LiSr2AuO4 in P4/mmm was studied in SevenNet-0 (machine-learned potential) (remark: without LO-TO splitting), where its highest phonon wavenumber at q = 0 (without LO–TO splitting) equals 591 1/cm.

Mg2Nb2O7 in C2/m was studied in DFT (PBEsol) (remark: without LO-TO splitting), where its highest phonon wavenumber at q = 0 (without LO–TO splitting) equals 909 1/cm.

Within PET-MAD-S 1.6 (machine-learned potential), monoclinic Lu4S4TeSe in C2/m (remark: without LO-TO splitting) is found to have a highest phonon wavenumber at q = 0 (without LO–TO splitting) of 326 1/cm.

Within DFT (PBEsol), rhombohedral KInC2O6 in R-3 (-0.8% biaxial strain in the (0001) plane) (remark: without LO-TO splitting) is found to have a highest phonon wavenumber at q = 0 (without LO–TO splitting) of 1401 1/cm.

Within PET-OMAD-S (machine-learned potential), hexagonal cobalt carbodiimide (CoCN2) in P6_3/mmc (remark: without LO-TO splitting) is found to have a highest phonon wavenumber at q = 0 (without LO–TO splitting) of 1904 1/cm.

Within MACE-MPA-0 (machine-learned potential), tetragonal Ta2Nb2Ru in I4/mmm (remark: without LO-TO splitting) is found to have a highest phonon wavenumber at q = 0 (without LO–TO splitting) of 260 1/cm.

Within r2SCAN+rVV10, monoclinic SnSeS4 in P2/m (at 2 GPa) (remark: without LO-TO splitting) is found to have a highest phonon wavenumber at q = 0 (without LO–TO splitting) of 356 1/cm.

Within DFT (PBEsol), AuAlS2 in C2/c (+0.75% biaxial strain in the (001) plane) (remark: without LO-TO splitting) is found to have a highest phonon wavenumber at q = 0 (without LO–TO splitting) of 450 1/cm.

Within PBE0, hexagonal NaIrTe2 in P6_3/mmc (+0.75% biaxial strain in the (0001) plane) (remark: without LO-TO splitting) is found to have a highest phonon wavenumber at q = 0 (without LO–TO splitting) of 188 1/cm.

rhombohedral PbMoF6 in R-3 was studied in SevenNet-0 (machine-learned potential) (remark: without LO-TO splitting), where its highest phonon wavenumber at q = 0 (without LO–TO splitting) equals 551 1/cm.

CuGeAs2 in I-42d was studied in r2SCAN meta-GGA (remark: without LO-TO splitting), where its highest phonon wavenumber at q = 0 (without LO–TO splitting) equals 257 1/cm.

rhombohedral MgHfN2 in R-3m was studied in SevenNet-l3i5 (machine-learned potential) (remark: without LO-TO splitting), where its highest phonon wavenumber at q = 0 (without LO–TO splitting) equals 637 1/cm.

orthorhombic Ir6Zn3Al2Ga in Immm (+2.4% shear strain between [001] and [010]) was studied in DFT (PBEsol) (remark: without LO-TO splitting), where its highest phonon wavenumber at q = 0 (without LO–TO splitting) equals 344 1/cm.

Within DFT (PBEsol), orthorhombic ScAl2N3 in Cmc2_1 (remark: without LO-TO splitting) is found to have a highest phonon wavenumber at q = 0 (without LO–TO splitting) of 775 1/cm.

Within DFT (PBEsol), tetragonal CsKRb2Li4Te4 in I4mm (-0.75% biaxial strain in the (001) plane) (remark: without LO-TO splitting) is found to have a highest phonon wavenumber at q = 0 (without LO–TO splitting) of 324 1/cm.

tetragonal ZnHfN2 in I-42d was studied in DFT (PBEsol) (remark: doubtful: two programs disagree under PBEsol; without LO-TO splitting), where its highest phonon wavenumber at q = 0 (without LO–TO splitting) equals 742 1/cm.